| Crystal | Space group | Theory | Result |
|---|---|---|---|
| AlTi$_4$ | I4/m | r2SCAN-L | density of states within about 0.2 eV of the Fermi level 1.294 states/eV per atom |
| Ca$_4$TeSBr$_2$ | P2/m | PET-OMat-S (machine-learned potential) | bulk modulus 30 GPa |
| Ag$_2$CaSiS$_4$ | I222 | TM | calculated band gap 0.62 eV |
| InPd$_2$Au | I4/mmm | AM05 | density of states within about 0.2 eV of the Fermi level 0.265 states/eV per atom |